DFT results

compound & case & method & remark & result \\
\hline
the reaction SiH3CH3* → CH3* + SiH3* on Si-terminated C54-TiSi2(111) precovered with 17.6 Ti per nm² & 1.36 nm² cell & harmonic transition-state theory on optB88-vdW//rev-vdW-DF2 & the same calculation in rev-vdW-DF2 missed its lab check on clean surfaces' barriers; the program warned about an electronic state; an adsorbed state may be short-lived; the barrier may be far too high, as the path may not begin at the reactant's lowest pose; the path may rise further; only an estimate, as no saddle converged; further bonds break past the saddle & lg(k$_{rev}$/s⁻¹) at 300 °C, site-normalised, unit coverages -5.9 \\
reaction Ru(chd)(CO)3* + O* → Ru(CO)3* + cyclo[CH(O)CH2CH2CHCHCH]* on Ru(0001) & chd: 1,3-cyclohexadiene & harmonic transition-state theory on r2SCAN+rVV10//rev-vdW-DF2 & the same calculation in rev-vdW-DF2 missed its lab check on barriers; a ligand is bound by another atom than usual; only an estimate, as no saddle converged & lg(k$_{rev}$/s⁻¹) at 300 °C, site-normalised, unit coverages -7.7 \\
SiH$_{4}$* dissociating into SiH$_{3}$* and H* on Ru/Si-terminated RuSi (CsCl type) (110) precovered with 2.1 trimethylenemethane per square nanometre & 0.97 nm² cell, tmm: trimethylenemethane & harmonic transition-state theory on rev-vdW-DF2 & this method missed its lab check on clean surfaces' barriers & lg(k$_{rev}$/s⁻¹) at 300 °C, site-normalised, unit coverages 9.1; log10 of the reactive sticking coefficient at 300 °C, neglecting site blocking by the layer 0.0 \\
formation of SiI$_{2}$* and OH* from SiI$_{2}$OH* on (10-11)-oriented hexagonal MoSi$_{2}$ with a terminating Si layer & - & harmonic transition-state theory on rev-vdW-DF2 & this method missed its lab check on barriers; the surface itself rearranges & lg(k$_{rev}$/s⁻¹) at 300 °C, site-normalised, unit coverages 9.2 \\
the reaction Si3H8* → SiH3SiHSiH3* + H* on Si-terminated MnP-type RhSi(011) (axes b < a < c) precovered with 12.6 Si per nm² & 1.58 nm² cell & harmonic transition-state theory on RPBE//rev-vdW-DF2 & the search may have missed a lower arrangement of the layer & lg(k$_{rev}$/s⁻¹) at 300 °C, site-normalised, unit coverages 2.4; common logarithm of the reaction probability per molecule striking the surface from the gas at 300 °C -10.1 \\
breakup of surface-bound SiH$_{2}$I into an adsorbed SiH$_{2}$ fragment and one iodine adatom on the scandium/silicon-terminated (010) face of ScSi (c the shortest axis, b the longest) & - & harmonic transition-state theory on rev-vdW-DF2 & this method missed its lab check on barriers & lg(k$_{rev}$/s⁻¹) at 300 °C, site-normalised, unit coverages 5.1 \\
reaction Ni(tmeda)(C2H5)Cl* → Ni(tmeda)(C2H4)Cl* + H* on Al-terminated NiAl(100) & tmeda: tetramethylethylenediamine & harmonic transition-state theory on rev-vdW-DF2 & this method missed its lab check on barriers; a bond is so stretched that an adsorbate may be little more than its pieces; the path may rise further; only an estimate, as no saddle converged & lg(k$_{rev}$/s⁻¹) at 300 °C, site-normalised, unit coverages 2.4 \\
SiHCl$_{3}$* ⟶ SiHCl$_{2}$* + Cl* on a 8.7 nm⁻² Cl-precovered, Si-terminated NiSi$_{2}$(111) surface & surface cell area 1.15 nm² & harmonic transition-state theory on RPBE//rev-vdW-DF2 & the surface itself rearranges; the layer rearranges into a higher form than its reference, and a lower one may exist; an adsorbed state may be short-lived; the barrier may be too high, as the path starts above the reactants' lowest state & lg(k$_{rev}$/s⁻¹) at 300 °C, site-normalised, unit coverages 3.6 \\
reaction Pt(MeCp)(CH3)3* → Pt(MeCp)(CH2)(CH3)2* + H* on Pt(111) & - & harmonic transition-state theory on optB88-vdW//rev-vdW-DF2 & the same calculation in rev-vdW-DF2 missed its lab check on barriers; an adsorbate's ring lies on the surface, and has nearly left its metal & lg(k$_{rev}$/s⁻¹) at 300 °C, site-normalised, unit coverages -5.3 \\
reaction Ir(cyclo[CCH2CH2CHCHCH2CH2CH])(MeCp)* → Ir(MeCp)* + cyclo[CCH2CH2CHCHCH2CH2CH]* on Ir(111) precovered with 3.7 N per nm² & surface cell area 1.61 nm² & harmonic transition-state theory on optB88-vdW//rev-vdW-DF2 & the same calculation in rev-vdW-DF2 missed its lab check on clean surfaces' barriers; DFT didn't follow the whole path & lg(k$_{rev}$/s⁻¹) at 300 °C, site-normalised, unit coverages -5.8 \\
reaction ZrCp2Cl* + Al(CH3)3Cl* → Zr(CH3)Cp2Cl* + Al(CH3)2Cl* on Al-terminated D023-ZrAl3(110) & - & harmonic transition-state theory on optB88-vdW//rev-vdW-DF2 & the same calculation in rev-vdW-DF2 missed its lab check on barriers; only an estimate, as no saddle converged & lg(k$_{rev}$/s⁻¹) at 300 °C, site-normalised, unit coverages 3.6 \\
the reaction C6H6* → cyclo[CCHCHCHCHCH]* + H* on Si-terminated Mo3Si(110) precovered with 17.7 Si per nm² & 1.35 nm² cell & harmonic transition-state theory on rev-vdW-DF2 & this method missed its lab check on clean surfaces' barriers; the surface itself rearranges; the layer rearranges into a lower form than its reference; the search may have missed a lower arrangement of the layer & lg(k$_{rev}$/s⁻¹) at 300 °C, site-normalised, unit coverages 2.9 \\
decomposition of surface-bound SiI$_{2}$N(CH$_{3}$)$_{2}$ to surface-bound SiIN(CH$_{3}$)$_{2}$ and I on Si-terminated ZrSi$_{2}$(021) (c < a < b) & - & harmonic transition-state theory on optB88-vdW//rev-vdW-DF2 & the same calculation in rev-vdW-DF2 missed its lab check on barriers; no saddle was found on the path & lg(k$_{rev}$/s⁻¹) at 300 °C, site-normalised, unit coverages 4.0 \\
step in which adsorbed MoO$_{2}$(CH$_{3}$)I and adsorbed H react to give adsorbed MoO$_{2}$I and adsorbed CH$_{4}$ on Mo(111) & - & harmonic transition-state theory on RPBE//rev-vdW-DF2 & a pose with a barely broken bond is lower & lg(k$_{rev}$/s⁻¹) at 300 °C, site-normalised, unit coverages 2.9 \\
reaction SiH3CH3* → CH3* + SiH3* on Si-terminated NbSi2(10-12) precovered with 7.8 CH3 per nm² & surface cell area 1.53 nm² & harmonic transition-state theory on optB88-vdW//rev-vdW-DF2 & the same calculation in rev-vdW-DF2 missed its lab check on clean surfaces' barriers; the surface itself rearranges; the layer rearranges into a higher form than its reference, and a lower one may exist; the barrier may be far too high, as the path may not begin at the reactant's lowest pose; may include a further rebuilding of the surface; only an estimate, as no saddle converged & lg(k$_{rev}$/s⁻¹) at 300 °C, site-normalised, unit coverages 2.9 \\
surface reaction SiH$_{2}$I$_{2}$* → SiHI$_{2}$* + H* on silicon-terminated CoSi$_{2}$(111) precovered with 1.8 PF$_{3}$/nm² & surface cell area 1.12 nm² & harmonic transition-state theory on RPBE//rev-vdW-DF2 & - & lg(k$_{rev}$/s⁻¹) at 300 °C, site-normalised, unit coverages 1.5 \\
reaction Rh(chd)* + O* → Rh(cyclo[CH$_{2}$CHCHCHCHCH])* + OH* on Rh(211) & chd: 1,3-cyclohexadiene & harmonic transition-state theory on optB88-vdW//rev-vdW-DF2 & the same calculation in rev-vdW-DF2 missed its lab check on barriers; an adsorbate's ring lies on the surface, and has nearly left its metal & lg(k$_{rev}$/s⁻¹) at 300 °C, site-normalised, unit coverages -0.9 \\
decomposition of adsorbed CO$_{2}$ to adsorbed CO and adsorbed O on silicon-terminated tetragonal WSi$_{2}$(112) with 12.9 preadsorbed oxygen atoms per square nanometer & surface cell area 1.24 nm² & harmonic transition-state theory on RPBE//rev-vdW-DF2 & the surface itself rearranges; the layer rearranges into a higher form than its reference, and a lower one may exist; may include a further rebuilding of the surface & lg(k$_{rev}$/s⁻¹) at 300 °C, site-normalised, unit coverages -2.5; log10 of the reactive sticking coefficient at 300 °C, neglecting site blocking by the layer -15.7 \\
reaction Al(C2H5)(Cp)* → Al(Cp)* + C2H5* on Al-terminated Ni2Al3(10-11) & - & harmonic transition-state theory on RPBE//rev-vdW-DF2 & the barrier may be far too high, as the path may not begin at the reactant's lowest pose & lg(k$_{rev}$/s⁻¹) at 300 °C, site-normalised, unit coverages -0.3 \\
H elimination from adsorbed cyclo[C(CH$_{3}$)(NCH$_{3}$)N(CH$_{3}$)SiH$_{2}$] to cyclo[C(CH$_{3}$)(NCH$_{3}$)N(CH$_{3}$)SiH]* and H* on the NiSi(010) surface terminated by both Ni and Si (axes b < a < c) & - & harmonic transition-state theory on optB88-vdW//rev-vdW-DF2 & the same calculation in rev-vdW-DF2 missed its lab check on barriers; no saddle, as the path falls straight to the products & lg(k$_{rev}$/s⁻¹) at 300 °C, site-normalised, unit coverages 7.6 \\
surface reaction AlH(CH$_{3}$)$_{2}$* → Al(CH$_{3}$)$_{2}$* + H* on aluminum-terminated RuAl(100) precovered with 6.5 CH$_{3}$/nm² & surface cell area 1.07 nm² & harmonic transition-state theory on RPBE//rev-vdW-DF2 & the layer rearranges into a higher form than its reference, and a lower one may exist; an adsorbed state may be short-lived; the barrier may be too high, as the path starts above the reactants' lowest state & lg(k$_{rev}$/s⁻¹) at 300 °C, site-normalised, unit coverages 4.3 \\
reaction Si3H8* → SiH3SiH2* + SiH3* on Co/Si-terminated CoSi(100) precovered with 3.2 Me-amd per nm² & 1.56 nm² cell, Me-amd: N,N'-dimethylacetamidinate & harmonic transition-state theory on RPBE//rev-vdW-DF2 & the layer has a lower arrangement that the search missed; the barrier may be far too high, as the path may not begin at the reactant's lowest pose; the barrier may be too low, as DFT didn't follow the whole path & lg(k$_{rev}$/s⁻¹) at 300 °C, site-normalised, unit coverages -18.1; log10 of the reactive sticking coefficient at 300 °C, neglecting site blocking by the layer -46.1 \\
reaction Si$_{3}$H$_{8}$* → SiH$_{3}$SiHSiH$_{3}$* + H* on Si-terminated PtSi(011) (axes b < a < c) precovered with 15.8 Si per nm² & surface cell area 1.58 nm² & harmonic transition-state theory on rev-vdW-DF2 & this method missed its lab check on clean surfaces' barriers; the surface itself rearranges; the layer rearranges into a lower form than its reference; an adsorbed state may be short-lived; the search may have missed a lower arrangement of the layer & lg(k$_{rev}$/s⁻¹) at 300 °C, site-normalised, unit coverages -4.2 \\
H loss from SiHI$_{2}$* to give SiI$_{2}$* and H* on the Si-terminated (210) facet of HfSi (axis convention b < c < a) & - & harmonic transition-state theory on rev-vdW-DF2 & this method missed its lab check on barriers & lg(k$_{rev}$/s⁻¹) at 300 °C, site-normalised, unit coverages 10.3 \\